Calculated properties

Ba2ErCu3 (P3m1) (face: (0 0 1)) was studied in a learned potential, on slabs that it relaxed and DFT didn't, where its Wulff-averaged surface energy from slabs optimized by a machine learning interatomic potential without DFT relaxation equals 0.52 J m⁻², its surface area share of the dominant form in the equilibrium morphology (slabs relaxed by ML potential, not DFT) equals 48 %, its flatness of the equilibrium crystal shape from slabs relaxed with a machine-learning potential rather than DFT equals 2.18, its equilibrium crystal shape (ECS) elongation from MLFF-relaxed slabs without DFT relaxation equals 1, its sphericity Ψ of the Wulff construction from slabs optimized with a machine-learned interatomic potential and not with DFT equals 0.84 and its Wulff area fraction of {001} from slabs relaxed with a machine-learned potential and not with DFT equals 48 %.

beta-BaZrF6 was studied in a learned potential, on slabs that it relaxed and DFT didn't, where its Wulff-averaged surface energy from slabs optimized by a machine learning interatomic potential without DFT relaxation equals 0.48 J m⁻², its surface area share of the dominant form in the equilibrium morphology (slabs relaxed by ML potential, not DFT) equals 34 %, its flatness of the equilibrium crystal shape from slabs relaxed with a machine-learning potential rather than DFT equals 1.52, its equilibrium crystal shape (ECS) elongation from MLFF-relaxed slabs without DFT relaxation equals 1.14 and its sphericity Ψ of the Wulff construction from slabs optimized with a machine-learned interatomic potential and not with DFT equals 0.88.

La3Ru (Pnma) was studied in a learned potential, on slabs that it relaxed and DFT didn't, where its Wulff-averaged surface energy from slabs optimized by a machine learning interatomic potential without DFT relaxation equals 1.00 J m⁻², its surface area share of the dominant form in the equilibrium morphology (slabs relaxed by ML potential, not DFT) equals 20 %, its flatness of the equilibrium crystal shape from slabs relaxed with a machine-learning potential rather than DFT equals 1.05, its equilibrium crystal shape (ECS) elongation from MLFF-relaxed slabs without DFT relaxation equals 1.07 and its sphericity Ψ of the Wulff construction from slabs optimized with a machine-learned interatomic potential and not with DFT equals 0.97.

SrScSb (I4/mmm) was studied in a learned potential, on slabs that it relaxed and DFT didn't, where its Wulff-averaged surface energy from slabs optimized by a machine learning interatomic potential without DFT relaxation equals 0.70 J m⁻², its surface area share of the dominant form in the equilibrium morphology (slabs relaxed by ML potential, not DFT) equals 41 %, its flatness of the equilibrium crystal shape from slabs relaxed with a machine-learning potential rather than DFT equals 1.77, its equilibrium crystal shape (ECS) elongation from MLFF-relaxed slabs without DFT relaxation equals 1 and its sphericity Ψ of the Wulff construction from slabs optimized with a machine-learned interatomic potential and not with DFT equals 0.87.

Within a learned potential, on slabs that it relaxed and DFT didn't, LaGaSi (I41md) is found to have a Wulff-averaged surface energy from slabs optimized by a machine learning interatomic potential without DFT relaxation of 1.16 J m⁻², a surface area share of the dominant form in the equilibrium morphology (slabs relaxed by ML potential, not DFT) of 54 %, a flatness of the equilibrium crystal shape from slabs relaxed with a machine-learning potential rather than DFT of 1, an equilibrium crystal shape (ECS) elongation from MLFF-relaxed slabs without DFT relaxation of 1.02 and a sphericity Ψ of the Wulff construction from slabs optimized with a machine-learned interatomic potential and not with DFT of 0.94.

Within a learned potential, on slabs that it relaxed and DFT didn't, HfCd2B (P-3m1) is found to have a Wulff-averaged surface energy from slabs optimized by a machine learning interatomic potential without DFT relaxation of 1.33 J m⁻², a surface area share of the dominant form in the equilibrium morphology (slabs relaxed by ML potential, not DFT) of 41 %, a flatness of the equilibrium crystal shape from slabs relaxed with a machine-learning potential rather than DFT of 1.61, an equilibrium crystal shape (ECS) elongation from MLFF-relaxed slabs without DFT relaxation of 1 and a sphericity Ψ of the Wulff construction from slabs optimized with a machine-learned interatomic potential and not with DFT of 0.89.

Within a learned potential, on slabs that it relaxed and DFT didn't, RhIr4CuIn2B2 (P4/mbm) is found to have a Wulff-averaged surface energy from slabs optimized by a machine learning interatomic potential without DFT relaxation of 2.11 J m⁻², a surface area share of the dominant form in the equilibrium morphology (slabs relaxed by ML potential, not DFT) of 41 %, a flatness of the equilibrium crystal shape from slabs relaxed with a machine-learning potential rather than DFT of 1, an equilibrium crystal shape (ECS) elongation from MLFF-relaxed slabs without DFT relaxation of 1.1 and a sphericity Ψ of the Wulff construction from slabs optimized with a machine-learned interatomic potential and not with DFT of 0.96.

Within a learned potential, on slabs that it relaxed and DFT didn't, Ruddlesden-Popper Ba2ZrO4 (I4/mmm) is found to have a Wulff-averaged surface energy from slabs optimized by a machine learning interatomic potential without DFT relaxation of 0.97 J m⁻², a surface area share of the dominant form in the equilibrium morphology (slabs relaxed by ML potential, not DFT) of 41 %, a flatness of the equilibrium crystal shape from slabs relaxed with a machine-learning potential rather than DFT of 1.43, an equilibrium crystal shape (ECS) elongation from MLFF-relaxed slabs without DFT relaxation of 1 and a sphericity Ψ of the Wulff construction from slabs optimized with a machine-learned interatomic potential and not with DFT of 0.87.

Within a learned potential, on slabs that it relaxed and DFT didn't, Rb2NiF4 (I4/mmm) is found to have a Wulff-averaged surface energy from slabs optimized by a machine learning interatomic potential without DFT relaxation of 0.33 J m⁻², a surface area share of the dominant form in the equilibrium morphology (slabs relaxed by ML potential, not DFT) of 56 %, a flatness of the equilibrium crystal shape from slabs relaxed with a machine-learning potential rather than DFT of 2.24, an equilibrium crystal shape (ECS) elongation from MLFF-relaxed slabs without DFT relaxation of 1 and a sphericity Ψ of the Wulff construction from slabs optimized with a machine-learned interatomic potential and not with DFT of 0.78.

La2SF4 (R-3m) was studied in a learned potential, on slabs that it relaxed and DFT didn't, where its Wulff-averaged surface energy from slabs optimized by a machine learning interatomic potential without DFT relaxation equals 0.82 J m⁻², its surface area share of the dominant form in the equilibrium morphology (slabs relaxed by ML potential, not DFT) equals 45 %, its flatness of the equilibrium crystal shape from slabs relaxed with a machine-learning potential rather than DFT equals 1, its equilibrium crystal shape (ECS) elongation from MLFF-relaxed slabs without DFT relaxation equals 1.07 and its sphericity Ψ of the Wulff construction from slabs optimized with a machine-learned interatomic potential and not with DFT equals 0.93.

NdMg2Ni (Cmcm) was studied in a learned potential, on slabs that it relaxed and DFT didn't, where its Wulff-averaged surface energy from slabs optimized by a machine learning interatomic potential without DFT relaxation equals 1.13 J m⁻², its surface area share of the dominant form in the equilibrium morphology (slabs relaxed by ML potential, not DFT) equals 24 %, its flatness of the equilibrium crystal shape from slabs relaxed with a machine-learning potential rather than DFT equals 1.04, its equilibrium crystal shape (ECS) elongation from MLFF-relaxed slabs without DFT relaxation equals 1 and its sphericity Ψ of the Wulff construction from slabs optimized with a machine-learned interatomic potential and not with DFT equals 0.97.

Eu2O2Te (I4/mmm) (face: (0 0 1)) was studied in a learned potential, on slabs that it relaxed and DFT didn't, where its Wulff-averaged surface energy from slabs optimized by a machine learning interatomic potential without DFT relaxation equals 0.83 J m⁻², its surface area share of the dominant form in the equilibrium morphology (slabs relaxed by ML potential, not DFT) equals 82 %, its flatness of the equilibrium crystal shape from slabs relaxed with a machine-learning potential rather than DFT equals 1.38, its equilibrium crystal shape (ECS) elongation from MLFF-relaxed slabs without DFT relaxation equals 1, its sphericity Ψ of the Wulff construction from slabs optimized with a machine-learned interatomic potential and not with DFT equals 0.87 and its Wulff area fraction of {001} from slabs relaxed with a machine-learned potential and not with DFT equals 8 %.

BaLaF5 (R-3m) was studied in a learned potential, on slabs that it relaxed and DFT didn't, where its Wulff-averaged surface energy from slabs optimized by a machine learning interatomic potential without DFT relaxation equals 0.45 J m⁻², its surface area share of the dominant form in the equilibrium morphology (slabs relaxed by ML potential, not DFT) equals 50 %, its flatness of the equilibrium crystal shape from slabs relaxed with a machine-learning potential rather than DFT equals 1.5, its equilibrium crystal shape (ECS) elongation from MLFF-relaxed slabs without DFT relaxation equals 1 and its sphericity Ψ of the Wulff construction from slabs optimized with a machine-learned interatomic potential and not with DFT equals 0.83.

CuNbMoS4 (Pm) (face: (0 0 1)) was studied in a learned potential, on slabs that it relaxed and DFT didn't, where its Wulff-averaged surface energy from slabs optimized by a machine learning interatomic potential without DFT relaxation equals 1.08 J m⁻², its surface area share of the dominant form in the equilibrium morphology (slabs relaxed by ML potential, not DFT) equals 34 %, its flatness of the equilibrium crystal shape from slabs relaxed with a machine-learning potential rather than DFT equals 1.94, its equilibrium crystal shape (ECS) elongation from MLFF-relaxed slabs without DFT relaxation equals 1, its sphericity Ψ of the Wulff construction from slabs optimized with a machine-learned interatomic potential and not with DFT equals 0.87 and its Wulff area fraction of {001} from slabs relaxed with a machine-learned potential and not with DFT equals 34 %.

Ca2ErH3 (P3m1) (face: (0 0 1)) was studied in a learned potential, on slabs that it relaxed and DFT didn't, where its Wulff-averaged surface energy from slabs optimized by a machine learning interatomic potential without DFT relaxation equals 0.63 J m⁻², its surface area share of the dominant form in the equilibrium morphology (slabs relaxed by ML potential, not DFT) equals 60 %, its flatness of the equilibrium crystal shape from slabs relaxed with a machine-learning potential rather than DFT equals 1, its equilibrium crystal shape (ECS) elongation from MLFF-relaxed slabs without DFT relaxation equals 1.02, its sphericity Ψ of the Wulff construction from slabs optimized with a machine-learned interatomic potential and not with DFT equals 0.89 and its Wulff area fraction of {001} from slabs relaxed with a machine-learned potential and not with DFT equals 21 %.

CaY2CF4 (R-3m) was studied in a learned potential, on slabs that it relaxed and DFT didn't, where its Wulff-averaged surface energy from slabs optimized by a machine learning interatomic potential without DFT relaxation equals 0.66 J m⁻², its surface area share of the dominant form in the equilibrium morphology (slabs relaxed by ML potential, not DFT) equals 53 %, its flatness of the equilibrium crystal shape from slabs relaxed with a machine-learning potential rather than DFT equals 2.05, its equilibrium crystal shape (ECS) elongation from MLFF-relaxed slabs without DFT relaxation equals 1 and its sphericity Ψ of the Wulff construction from slabs optimized with a machine-learned interatomic potential and not with DFT equals 0.78.